Computed values

| Compound | Space group | Case | Theory | Electron effective mass m* [m0] |
|---|---|---|---|---|
| C$_{4}$H$_{4}$FN$_{3}$O | #14 | 6 GPa | r2SCAN+D3(BJ) | 2.72 |